Simulation summary

According to MACE-MPA-0 (machine-learned potential), monoclinic Mn4ScNaAs4 in C2/m (biaxial ε_∥ = +1%, (010) plane) has an energy relative to the unstrained cell of 0.910 meV/atom and a mean in-plane stress, positive in tension of 0.854 GPa. According to GFN1-xTB (tight binding), a two-dimensional crystal of W2S3Se (uniaxial strain ε_yy = +1%, y in-plane and ⊥ shortest lattice vector) has an energy relative to the unstrained cell of 1.021 meV/atom and a uniaxial stress, positive in tension of 1.073 N/m. At the DFT-r2SCAN level, tetragonal SrNa2GeS4 in I-42m (-1.5% strain applied along the [001] axis) shows an energy relative to the unstrained cell of 0.967 meV/atom and a uniaxial stress, positive in tension of -0.794 GPa. At the PET-OMat-S (machine-learned potential) level, monoclinic Ni2TiZrSi4 in Pm (biaxial ε_∥ = +4.5%, (010) plane) shows an energy relative to the unstrained cell of 32.63 meV/atom and a mean in-plane stress, positive in tension of 7.783 GPa. At the MACE-MPA-0 (machine-learned potential) level, monoclinic ZnSnMg6Se8 in C2/m (biaxial ε_∥ = -3%, (001) plane) shows an energy relative to the unstrained cell of 14.92 meV/atom and a mean in-plane stress, positive in tension of -3.846 GPa. At the DFT-PBEsol level, hexagonal Be3Na2S4 in P-6m2 (biaxial ε_∥ = +2.4%, (0001) plane) shows an energy relative to the unstrained cell of 10.28 meV/atom and a mean in-plane stress, positive in tension of 3.435 GPa. At the rigid-ion Morse (force field) level, orthorhombic Ti3SrBa2O9 in Cmmm (biaxial ε_∥ = +3%, (001) plane) shows an energy relative to the unstrained cell of 14.26 meV/atom and a mean in-plane stress, positive in tension of 5.812 GPa. At the DFT-PBEsol level, trigonal AlGaAsSb in P3m1 (+1% strain applied along the [1-100] axis) shows an energy relative to the unstrained cell of 0.535 meV/atom and a uniaxial stress, positive in tension of 0.795 GPa. According to PET-OMAD-S (machine-learned potential), orthorhombic Sn8AuPd in C222 (+2% biaxial strain parallel to (001), zero out-of-plane strain) has an energy relative to the unstrained cell of 7.849 meV/atom and a mean in-plane stress, positive in tension of 2.465 GPa. According to DFT (LDA), Bi2Sb2Se3STe2 in Pm (+0.75% shear strain between [100] and [010]) has an energy relative to the unstrained cell of 0.152 meV/atom and a shear stress of 0.234 GPa. According to PET-OMat-S (machine-learned potential), orthorhombic CuNi2Mn in Cmmm (+0.5% strain applied along the [100] axis) (remark: doubtful: it relaxed to a cell whose proportions differ from the given one's by over 8%) has an energy relative to the unstrained cell of 0.111 meV/atom and a uniaxial stress, positive in tension of 0.643 GPa. According to PBE+D3(BJ), Hf5S6Se4 in P3m1 (+2% biaxial strain in the (0001) plane, other dimensions held) has an energy relative to the unstrained cell of 7.670 meV/atom and a mean in-plane stress, positive in tension of 2.982 GPa. At the EAM (force field) level, A15 Ta3Au in Pm-3n (+3% biaxial strain in the (110) plane, other dimensions held) shows an energy relative to the unstrained cell of 41.09 meV/atom and a mean in-plane stress, positive in tension of 11.19 GPa. According to EAM (force field), orthorhombic W3Ti2 in Fmmm (biaxial ε_∥ = -1.5%, (010) plane) has an energy relative to the unstrained cell of 9.802 meV/atom and a mean in-plane stress, positive in tension of -6.501 GPa. At the MACE-MPA-0 (machine-learned potential) level, tetragonal Ga8CoY2 in P4/mmm (+2% strain applied along the [001] axis) shows an energy relative to the unstrained cell of 2.338 meV/atom and a uniaxial stress, positive in tension of 2.025 GPa. At the PET-OMat-S (machine-learned potential) level, orthorhombic AlGaIn2As2P2 in Pmm2 ([100], [010] shear strain component = +1.5%) shows an energy relative to the unstrained cell of 0.427 meV/atom and a shear stress of 0.349 GPa. According to DFT-PBEsol, monoclinic Ga3CdZn2Sc3O12 in Cm (-3% strain applied along the [010] axis) has an energy relative to the unstrained cell of 5.775 meV/atom and a uniaxial stress, positive in tension of -5.235 GPa. At the LAK level, quartz (SiO2) in P3221 (+1% biaxial strain parallel to (0001), zero out-of-plane strain) shows an energy relative to the unstrained cell of 0.212 meV/atom and a mean in-plane stress, positive in tension of 1.018 GPa. At the PET-OMAD-S+D3(BJ) (machine-learned potential) level, hexagonal GaInSe2 in P-6m2 (+1.6% biaxial strain parallel to (0001), zero out-of-plane strain) shows an energy relative to the unstrained cell of 4.092 meV/atom and a mean in-plane stress, positive in tension of 1.586 GPa. According to MACE-MPA-0 (machine-learned potential), orthorhombic Sn2GeSi in Pmm2 (-0.5% strain applied along the [001] axis) has an energy relative to the unstrained cell of 0.072 meV/atom and a uniaxial stress, positive in tension of -0.170 GPa. At the PET-MAD-S 1.6 (machine-learned potential) level, TaNb2W4Al in P4/mmm (+3.6% biaxial strain in the (110) plane, other dimensions held) shows an energy relative to the unstrained cell of 58.41 meV/atom and a mean in-plane stress, positive in tension of 14.57 GPa. At the EAM (force field) level, Fe2Co2PtNi in Amm2 (-1% biaxial strain in the (001) plane) shows an energy relative to the unstrained cell of 1.131 meV/atom and a mean in-plane stress, positive in tension of -1.541 GPa. At the MACE-MPA-0 (machine-learned potential) level, Hf3Co3GeSi2 in P-6 (+4.5% shear strain between [11-20] and [0001]) shows an energy relative to the unstrained cell of 12.70 meV/atom and a shear stress of 6.088 GPa. At the PET-OMat-S (machine-learned potential) level, orthorhombic NbTa2Si6 in C222 (biaxial ε_∥ = +2%, (001) plane) shows an energy relative to the unstrained cell of 12.32 meV/atom and a mean in-plane stress, positive in tension of 6.421 GPa. According to MEAM (force field), wurtzite AlN in P63mc (-1.5% biaxial strain in the (0001) plane, other dimensions held) has an energy relative to the unstrained cell of 8.137 meV/atom and a mean in-plane stress, positive in tension of -8.636 GPa. According to PET-OMat-S (machine-learned potential), GeSi5 in C2/m (+1.2% biaxial strain in the (100) plane) has an energy relative to the unstrained cell of 2.936 meV/atom and a mean in-plane stress, positive in tension of 1.880 GPa. According to MACE-MPA-0 (machine-learned potential), trigonal Cd4SeTe3 in P3m1 (biaxial ε_∥ = +1%, (0001) plane) has an energy relative to the unstrained cell of 1.405 meV/atom and a mean in-plane stress, positive in tension of 0.633 GPa. At the DFT-r2SCAN level, monoclinic PbHgBa in C2/m (biaxial ε_∥ = +3%, (001) plane) shows an energy relative to the unstrained cell of 11.50 meV/atom and a mean in-plane stress, positive in tension of 1.836 GPa. At the DFT (LDA) level, monoclinic WTiZnO6 in Cm (+1% strain applied along the [100] axis) shows an energy relative to the unstrained cell of 0.554 meV/atom and a uniaxial stress, positive in tension of 1.572 GPa. According to DFT (LDA), orthorhombic GaTlPAs in Pmm2 (+2% strain applied along the [001] axis) has an energy relative to the unstrained cell of 1.898 meV/atom and a uniaxial stress, positive in tension of 1.290 GPa. At the rigid-ion Morse (force field) level, orthorhombic TiBaO3 in Amm2 (ε = +3% along [010], all other strain components zero) (remark: doubtful) shows an energy relative to the unstrained cell of 10.36 meV/atom and a uniaxial stress, positive in tension of 8.357 GPa. At the PET-OMat-S (machine-learned potential) level, Al5P2As3 in R3m (+1% biaxial strain in the (0001) plane) shows an energy relative to the unstrained cell of 2.172 meV/atom and a mean in-plane stress, positive in tension of 1.559 GPa.